| Crystal | Case | Theory | Remark | Trap energy ET − EV for the +1/0 transition, with respect to the Si0.5Ge0.5 valence band [eV] |
|---|---|---|---|---|
| interstitial H near the SiO2/Si0.5Ge0.5(001) interface, with the Si0.5Ge0.5 strained to Si | 0.6 Å into the amorphous SiO2 from interface 1, bonded to 2 Si at charge +1, bonded to 1 Si at charge -1 | DFT (r2SCAN) | one site in one model; a metastable level in HSE06; its rebonding leaves an atom further out short of a bond; the same calculation in HSE06 missed its lab check | 0.00 |